Simulation summary

ordered inverse spinel zinc orthostannate (#91), B substitutional on Sn (BSn); DD-RSH-CAM (remark: the carriers may be the host's own; a charge may not be stable; a further charge may be stable; this method missed its lab check); highest stable defect charge state: 3 e